formula; space group; case; functional; remark; result
TiSnS2Se2; P3m1, No. 156; neutral interstitial Cu (Cu_i), calculated in a cell of 24 atoms; r²SCAN+D3(BJ); doubtful: the moment doesn't fit the electron count, so bands are partly filled on this k-mesh; "net spin moment of the cell 0.772 μB; largest spin moment on one atom 0.276 μB"
MgFe2O4; I41/amd, No. 141; neutral Fe on the Mg site (FeMg), calculated in a cell of 28 atoms; PBEsol; doubtful: the moment doesn't fit the electron count, so bands are partly filled on this k-mesh; "net spin moment of the cell 4.869 μB; largest spin moment on one atom 3.729 μB"
ordered Ge0.5Si0.5O2; C2, No. 5; N dopant on an O site (NO) (site 2 of 5), 6.25% N substitution; PBE+D3(BJ); -; "net spin moment of the cell 1 μB; largest spin moment on one atom 0.527 μB"
Al5GaN6; P31m, No. 157; C dopant on a N site (CN) (site 2 of 3), 16.7% C substitution; PBE+D3(BJ); -; "net spin moment of the cell 1 μB; largest spin moment on one atom 0.414 μB"
VSe2; P-3m1, No. 164; Cl dopant on a Se site (Cl_Se), doped at 1 in 16, biaxially strained by +1.5% in the (0001) plane; r²SCAN; doubtful; net spin moment of the cell 0.883 μB
tetragonal SrTiO3; I4/mcm, No. 140; N dopant on an O site (NO) (6-fold site), 16.7% N substitution; PBE+U; -; "net spin moment of the cell 1 μB; largest spin moment on one atom 0.622 μB"
β-Si3N4; -; C dopant on a N site (CN) (site 2 of 2), 6.25% C substitution; PBEsol; -; "net spin moment of the cell 1 μB; largest spin moment on one atom 0.343 μB"
ordered In0.5Ga0.5S0.25Se0.75; P3m1, No. 156; As dopant on a Se site (AsSe) (site 2 of 3), 8.33% As substitution; r²SCAN+D3(BJ)-ATM; doubtful: the moment doesn't fit the electron count, so bands are partly filled on this k-mesh; "net spin moment of the cell 0.568 μB; largest spin moment on one atom 0.070 μB"
TiSnS3Se; P3m1, No. 156; neutral S monovacancy (VS) (site 2 of 3), biaxial ε_∥ = +1.6% on (0001), 24 atoms/cell; LDA; doubtful: the moment doesn't fit the electron count, so bands are partly filled on this k-mesh; "net spin moment of the cell 1 μB; largest spin moment on one atom 0.351 μB"
ordered InTe0.25Se0.5S0.25; P3m1, No. 156; Sb dopant on a Se site (SbSe) (site 2 of 2), 1 of 8 replaced; PBE+D3; doubtful; "net spin moment of the cell 0.451 μB; largest spin moment on one atom 0.038 μB"
wurtzite GaN; P63mc, No. 186; neutral N monovacancy (VN), calculated in a cell of 36 atoms; PBE; doubtful; "net spin moment of the cell 0.480 μB; largest spin moment on one atom 0.040 μB"
WMoSe3Te; P3m1; neutral W vacancy, 24-atom cell; LDA; doubtful: the moment doesn't fit the electron count, so bands are partly filled on this k-mesh; "net spin moment of the cell 0.736 μB; largest spin moment on one atom 0.112 μB"
NaNCO; R3m, No. 160; Hg dopant on a Na site (HgNa), 1 of 8 replaced; r²SCAN; -; "net spin moment of the cell 1 μB; largest spin moment on one atom 0.418 μB"
ordered Sc0.25Ga0.25Al0.5N; Pm, No. 6; O dopant on a N site (ON) (next to 1 Al, 2 Ga and 1 Sc), biaxial ε_∥ = +1.6% in (001) ∥ {10-10}_hex of the parent lattice, 25% O-doped; WC; doubtful: the moment doesn't fit the electron count, so bands are partly filled on this k-mesh; "net spin moment of the cell 0.566 μB; largest spin moment on one atom 0.083 μB"
ordered Ba0.5Sr0.5Al4; C2/m, No. 12; neutral Al monovacancy (VAl) (site 1 of 3), calculated in a cell of 30 atoms; PBE; doubtful; "net spin moment of the cell 0.472 μB; largest spin moment on one atom 0.014 μB"
ordered LiTa0.5Nb0.5O3; R3, No. 146; W dopant on a Ta site (WTa), 1 of 4 replaced; PBE+U; doubtful; "net spin moment of the cell 0.333 μB; largest spin moment on one atom 0.138 μB"
MoSeTe; P3m1, No. 156; neutral Se monovacancy (VSe) (site 1 of 4), calculated in a cell of 36 atoms; r²SCANh; doubtful; "net spin moment of the cell 0.500 μB; largest spin moment on one atom 0.170 μB"
ordered GaTe0.5Se0.25S0.25; P3m1, No. 156; Hg dopant on a Ga site (HgGa) (site 3 of 4), 6.25% Hg substitution; PBE+D4; doubtful: the moment doesn't fit the electron count, so bands are partly filled on this k-mesh; "net spin moment of the cell 0.553 μB; largest spin moment on one atom 0.053 μB"
rock salt CsCl; -; neutral interstitial H (H_i), calculated in a cell of 32 atoms; PBEsol; -; "net spin moment of the cell 1 μB; largest spin moment on one atom 0.234 μB"
Al2PAs; P-4m2; Ge substituting for P, 12.5% Ge; LAK; doubtful; "net spin moment of the cell 0.333 μB; largest spin moment on one atom 0.098 μB"
ordered GaP0.75As0.25; R3m, No. 160; Sn dopant on a P site (SnP) (site 1 of 3), 1 of 12 replaced; PBEsol; doubtful: the moment doesn't fit the electron count, so bands are partly filled on this k-mesh; "net spin moment of the cell 0.556 μB; largest spin moment on one atom 0.125 μB"
ordered Na0.5Li0.5Ta0.5Nb0.5O3; R3, No. 146; Ni dopant on a Li site (NiLi), 1 of 4 replaced; PBE; -; "net spin moment of the cell 1.005 μB; largest spin moment on one atom 1.161 μB"
In3P2As; P3m1, No. 156; neutral As monovacancy (VAs), calculated in a cell of 24 atoms; PW91; doubtful: the moment doesn't fit the electron count, so bands are partly filled on this k-mesh; "net spin moment of the cell 0.530 μB; largest spin moment on one atom 0.101 μB"
ordered Ge1.5Si1.5N4; P-6, No. 174; neutral N monovacancy (VN) (next to 3 Ge), calculated in a cell of 28 atoms; PBE+D3(BJ); -; "net spin moment of the cell 1 μB; largest spin moment on one atom 0.085 μB"